First-principles data

compound; space group; system; functional; remark; result
triclinic Cl8KRb3; P1, no. 1; -; HSEsol; -; calculated bandgap 3.72 eV
hexagonal yttrium selenide fluoride (YSeF); P63/mmc, no. 194; (10-10) facet, 10.5 Å film; HISS+SOC; doubtful: it includes the strain energy of another functional's geometry; surface energy 0.95 J m-2
tetragonal C3HfTaV(110) slab; I4mm, no. 107; 4.4 Å film; HSE06; -; density of electronic states g(E) within roughly 0.2 eV on either side of the Fermi level 0.312 states/eV per atom
cubic CoMoNb2(110) slab; Fm-3m, no. 225; 6.6 Å film; optPBE-vdW; -; calculated bandgap 0.00 eV
monoclinic Ba3Ge2In4; C2/m, no. 12; -; PET-OMat-S (machine-learned potential); -; lowest q = 0 optical phonon frequency ν_opt (minus sign if imaginary) 28.22 cm-1
monoclinic Hf3S3Se5Ti; Pm, no. 6; two-dimensional crystal, 1 layer; HISS; -; "calculated Eg^dir 1.371 eV; harmonic mean of the directional hole effective masses 0.205 m_e"
Ba2SrSb2; P-3m1; -; HSE06; -; calculated bandgap 0.79 eV
beta-Al9Mn3Si; -; Cr_Mn defect, 1 in 6; PBEsol; doubtful; ΔE_sub 0.41 eV
monoclinic Al3As2P(100) slab; C2, no. 5; 5.9 Å film; HSE06; -; ionization potential (IP) 5.80 eV
monoclinic AgFe2Pd8(100) slab; C2/m, no. 12; 13.2 Å film; HSE12; doubtful: it includes the strain energy of another functional's geometry; surface energy 1.64 J m-2
AuSe3SrY; -; thin (010)-oriented layer, about 8 Å thick (on the ordered crystal's own axes); PBEsol; -; conduction band minimum below the vacuum level 3.76 eV
trigonal Au3Bi5Sb(10-10) slab; P31m, no. 157; 11.7 Å film; r2SCAN; -; density of electronic states g(E) within roughly 0.2 eV on either side of the Fermi level 0.478 states/eV per atom